Calculated properties

According to ωB97M-V/C-PCM//B3LYP-D4, the Si(GeH₃)₂(OH)-SiH₃/HF₂⁻ etch reaction (SiGe cluster model, Si-Si bond breaking, aqueous) (extra explicit waters: 3, etchant: 1 M, mechanism: associative) (remark: this method missed its lab check; the change with temperature is unreliable) has a log10 of the Eyring rate per bond in s⁻¹ (80 °C, 1 mol/L of etchant) of 0.2.

At the r2SCAN-D4/SMD//B3LYP-D4 level, the aqueous cleavage of the Si-C bond of SiF-CH2 at a corner of the cage Si4(CH2)6, whose other corners bear H (a cluster model of SiC) by acid hydrolysis with H3O⁺ (with 3 extra water molecules treated explicitly, 1 mol L⁻¹ etchant, direct pathway involving no adduct) (remark: this method missed its lab check; the change with temperature is unreliable; probably too high, as the hydronium must stay beside the bond) shows a log10 of the Eyring rate per bond in s⁻¹ (80 °C, 1 mol/L of etchant) of -15.0 and a log10 of the Eyring rate per bond in s⁻¹ (160 °C, 1 mol/L of etchant) of -11.2.

According to r2SCAN-D4/SMD//B3LYP-D4, the reaction in which solvent water hydrolyzes the Ge–N bond of a Ge(OH)₃-NHGe(OH)₃ cluster mimicking an oxidized germanium nitride surface (3 additional explicit water molecules, pure water, associative mechanism) (remark: this method missed its lab check; the change with temperature is unreliable) has a log10 of the Eyring rate per bond in s⁻¹ (80 °C, in pure water) of 4.7 and a log10 of the Eyring rate per bond in s⁻¹ (160 °C, in pure water) of 4.4.

At the PBE0-D3(BJ)/SMD//B3LYP-D4 level, the aqueous cleavage of the Sn-N bond of Sn(OH)3-NHSn(OH)3 (a cluster model of the oxidised surface of a nitride of Sn) by HF (3 further explicit waters, etchant at 1 mol/L, a path on which the metal first binds the new group) (remark: this method missed its lab check; the change with temperature is unreliable; the metal has fewer neighbors than in many solids, so may react far more easily than its film; the metal may hold too few waters; ωB97M-V's barriers on metals are below measured ones; forms with a further bridge, which can be much lower, were left out) shows a log10 of the Eyring rate per bond in s⁻¹ (80 °C, 1 mol/L of etchant) of 4.9.

At the r2SCAN-D4/SMD//B3LYP-D4 level, the aqueous SiH(SiH₃)₂–Br + H₃O⁺ acid hydrolysis reaction (Si–Br cleavage, cluster model of Si following a halogen etch) (extra explicit waters: 3, etchant: 1 M, mechanism: associative) (remark: this method missed its lab check; the change with temperature is unreliable; probably too high, as the hydronium must stay beside the bond) shows a log10 of the Eyring rate per bond in s⁻¹ (80 °C, 1 mol/L of etchant) of 3.1 and a log10 of the Eyring rate per bond in s⁻¹ (160 °C, 1 mol/L of etchant) of 3.1.

According to DLPNO-CCSD(T)/CBS//B3LYP-D4 plus ωB97M-V/SMD solvation, the aqueous cleavage of the Si-O bond of Si(OH)2F-OSi(OH)3 (a cluster model of SiO2) by F⁻ (3 further explicit waters, etchant at 1 mol/L, associative path) (remark: this method missed its lab check; the change with temperature is unreliable) has a log10 of the Eyring rate per bond in s⁻¹ (80 °C, 1 mol/L of etchant) of 2.6.

At the LC-ωPBE-D3(BJ)/SMD//B3LYP-D4 level, the silicon nitride wet-etch step in which aqueous HF with HCl breaks the Si-N bond of the model cluster Si(NH₂)₃-NHSiH₃ (associative mechanism, 3 additional explicit waters, preformed etchant complex at 1 mol/L) (remark: this method missed its lab check; the change with temperature is unreliable; probably overstates the barrier, as another protonated group would leave first; ωB97M-V's Si-N barriers are far below those from measured etch rates) shows a log10 of the Eyring rate per bond in s⁻¹ (80 °C, 1 mol/L of preassociated etchant) of 3.8.

At the LC-ωPBE-D3(BJ)/SMD//B3LYP-D4 level, the aqueous-phase F⁻ attack that cleaves the Si–N bond of the SiN_x model cluster Si(NH₂)₂F-NHSiH₃ (no further explicit waters, etchant at 1 mol/L, associative path) (remark: this method missed its lab check; the change with temperature is unreliable; with so few waters the separated reactants lie too high, so the etchant seems too reactive; ωB97M-V's Si-N barriers are far below those from measured etch rates) shows a log10 of the Eyring rate per bond in s⁻¹ (80 °C, 1 mol/L of etchant) of -7.2.

According to LC-ωPBE-D3(BJ)/SMD//B3LYP-D4, Si-Ge bond breaking by F⁻(aq) in SiGe modeled as a SiH(GeH₃)F-GeH₃ cluster (extra explicit waters: 3, etchant: 1 M, mechanism: associative) (remark: this method missed its lab check; the change with temperature is unreliable; ωB97M-V's barriers for Ge and SiGe are far above those from measured etch rates) has a log10 of the Eyring rate per bond in s⁻¹ (80 °C, 1 mol/L of etchant) of 1.8.

At the r2SCAN-D4/SMD//B3LYP-D4 level, H₃PO₄-mediated Si–N bond cleavage in the Si(OH)₃-NH₂ cluster model of SiN_x in water (extra explicit waters: 3, etchant: 1 M, mechanism: associative) (remark: this method missed its lab check; the change with temperature is unreliable; ωB97M-V's Si-N barriers are far below those from measured etch rates) shows a log10 of the Eyring rate per bond in s⁻¹ (80 °C, 1 mol/L of etchant) of 9.1 and a log10 of the Eyring rate per bond in s⁻¹ (160 °C, 1 mol/L of etchant) of 9.9.

At the r2SCAN-D4/SMD//B3LYP-D4 level, the aqueous cleavage of the Si-Cl bond of Si(OSiH3)3-Cl (a cluster model of SiO2 with leftover Cl) by HF (3 further explicit waters, etchant at 1 mol/L, direct path with no adduct) (remark: this method missed its lab check; the change with temperature is unreliable) shows a log10 of the Eyring rate per bond in s⁻¹ (80 °C, 1 mol/L of etchant) of 3.8.

According to ωB97M-V/C-PCM//B3LYP-D4, In–N bond cleavage in In(OH)₂(H₂O)-NHIn(OH)₂(H₂O) (a cluster model of InN) by OH⁻ in aqueous solution (3 more waters included explicitly, 1 mol dm⁻³ etchant, proceeds by hydrolysis) (remark: this method missed its lab check; the change with temperature is unreliable; the metal has fewer neighbors than in many solids, so may react far more easily than its film; the metal may hold too few waters; ωB97M-V's barriers on metals are below measured ones; forms with a further bridge, which can be much lower, were left out) has a log10 of the Eyring rate per bond in s⁻¹ (80 °C, 1 mol/L of etchant) of 5.3.

At the ωB97M-V/C-PCM//B3LYP-D4 level, the wet chemical oxidation of the Ge-Si bond in SiGe (cluster model Ge(GeH₃)₂(OH)-SiH₃) by HO₂⁻ in water (with 3 extra water molecules treated explicitly, 1 mol L⁻¹ etchant, oxidation via a multistep mechanism) (remark: this method missed its lab check; the change with temperature is unreliable; a lower path may exist; ωB97M-V's barriers for Ge and SiGe are far above those from measured etch rates) shows a log10 of the Eyring rate per bond in s⁻¹ (80 °C, 1 mol/L of etchant) of 7.2.

According to ωB97M-V/C-PCM//B3LYP-D4, aqueous-phase Si–H bond breaking induced by OH⁻ in the SiH(GeH₃)F–H cluster representing SiGe (extra explicit waters: 3, etchant: 1 M, mechanism: associative) (remark: this method missed its lab check; the change with temperature is unreliable; rough, as its top isn't a saddle) has a log10 of the Eyring rate per bond in s⁻¹ (80 °C, 1 mol/L of etchant) of 4.9.

At the ωB97M-V/C-PCM//B3LYP-D4 level, Si–O bond cleavage in Si(OH)₂F-OSi(OH)₃ (a cluster model of SiO₂) by OH⁻ in aqueous solution (extra explicit waters: 4, etchant: 1 M, mechanism: associative) (remark: this method missed its lab check; the change with temperature is unreliable) shows a log10 of the Eyring rate per bond in s⁻¹ (80 °C, 1 mol/L of etchant) of 6.1.

At the PBE0-D3(BJ)/SMD//B3LYP-D4 level, the aqueous cleavage of the Si-O bond of SiF3-OSO2OH (a cluster model of SiO2 in sulfuric acid) by HF (3 further explicit waters, etchant at 1 mol/L, associative path) (remark: this method missed its lab check; the change with temperature is unreliable) shows a log10 of the Eyring rate per bond in s⁻¹ (80 °C, 1 mol/L of etchant) of 9.3.

At the PBE0-D3(BJ)/SMD//B3LYP-D4 level, the cleavage of the Si–H bond in the Si(OSiH₃)₃–H cluster model of native silicon oxide by OH⁻ in aqueous solution (extra explicit waters: 3, etchant: 1 M, mechanism: associative) (remark: this method missed its lab check; the change with temperature is unreliable) shows a log10 of the Eyring rate per bond in s⁻¹ (80 °C, 1 mol/L of etchant) of 4.0.

At the LC-ωPBE-D3(BJ)/SMD//B3LYP-D4 level, the Ge(GeH₃)(OH)₂-GeH₃/H2O etch reaction (germanium cluster model, Ge-Ge bond breaking, H₃PO₄-assisted, aqueous) (with 3 extra water molecules treated explicitly, 1 mol L⁻¹ etchant, direct pathway involving no adduct) (remark: this method missed its lab check; the change with temperature is unreliable; ωB97M-V's barriers for Ge and SiGe are far above those from measured etch rates) shows a log10 of the Eyring rate per bond in s⁻¹ (80 °C, 1 mol/L of etchant) of -11.3 and a log10 of the Eyring rate per bond in s⁻¹ (160 °C, 1 mol/L of etchant) of -8.9.

At the PBE0-D3(BJ)/SMD//B3LYP-D4 level, Si–N bond scission by N(CH₃)₄⁺/OH⁻ in water for the Si(NH₂)₃-N(SiH₃)₂ cluster model of silicon nitride (associative mechanism, 3 additional explicit waters, preformed etchant complex at 1 mol/L) (remark: this method missed its lab check; the change with temperature is unreliable; ωB97M-V's Si-N barriers are far below those from measured etch rates) shows a log10 of the Eyring rate per bond in s⁻¹ (80 °C, 1 mol/L of preassociated etchant) of 3.0.

According to PBE0-D3(BJ)/SMD//B3LYP-D4, the aqueous oxidation of the Si-Si bond of Si(SiH3)2(OH)-SiH3 (a cluster model of silicon) by peracetic acid with HF (1 mol dm⁻³ preassociated etchant, 3 further water molecules treated explicitly, oxidation in more than one elementary step) (remark: this method missed its lab check; the change with temperature is unreliable) has a log10 of the Eyring rate per bond in s⁻¹ (80 °C, 1 mol/L of preassociated etchant) of -1.3.

According to PBE0-D3(BJ)/SMD//B3LYP-D4, the aqueous cleavage of the Si-O bond of Si(OSiH3)2(OCH3)-OSiH3 (a cluster model of SiO2) by HF (3 further explicit waters, etchant at 1 mol/L, associative path) (remark: this method missed its lab check; the change with temperature is unreliable) has a log10 of the Eyring rate per bond in s⁻¹ (80 °C, 1 mol/L of etchant) of 0.8.

According to r2SCAN-D4/SMD//B3LYP-D4, the aqueous oxidation of the Si-H bond of Si(OSiH3)3-H (a cluster model of silicon's native oxide) by peracetic acid (with 3 extra water molecules treated explicitly, 1 mol L⁻¹ etchant, oxidation via a multistep mechanism) (remark: this method missed its lab check; the change with temperature is unreliable) has a log10 of the Eyring rate per bond in s⁻¹ (80 °C, 1 mol/L of etchant) of 1.8.

According to LC-ωPBE-D3(BJ)/SMD//B3LYP-D4, the aqueous cleavage of the Hf-O bond of Hf(OH)3-OAl(OH)2(H2O) (a cluster model of doped or mixed HfO2) by HCl (pathway with the new ligand coordinating to the metal first, 3 additional explicit waters, preformed etchant complex at 1 mol/L) (remark: this method missed its lab check; the change with temperature is unreliable; the metal has fewer neighbors than in many solids, so may react far more easily than its film; the metal may hold too few waters; ωB97M-V's barriers on metals are below measured ones; forms with a further bridge, which can be much lower, were left out) has a log10 of the Eyring rate per bond in s⁻¹ (80 °C, 1 mol/L of preassociated etchant) of 3.6.

At the r2SCAN-D4/SMD//B3LYP-D4 level, Si–O bond cleavage in Si(OH)F₂-OSiH₃ (a cluster model of SiO₂) by HF₂⁻ in aqueous solution (extra explicit waters: 3, etchant: 1 M, mechanism: associative) (remark: this method missed its lab check; the change with temperature is unreliable) shows a log10 of the Eyring rate per bond in s⁻¹ (80 °C, 1 mol/L of etchant) of 8.4.